{"compound": "HgPSb", "space_group": "C2", "method": "r²SCAN+rVV10", "enthalpy of formation [eV/atom]": 0.1}
{"compound": "chalcopyrite cadmium tin diphosphide", "space_group": "I-42d", "lab value": "formation enthalpy -89.8 kJ/mol", "method": "r²SCAN+rVV10", "enthalpy of formation [eV/atom]": -0.2}